First-principles data

LDA gives PdSb2 (space group Pa-3) an average DOS within approximately ±0.4 eV of the Fermi level of 0.319 states/eV per atom.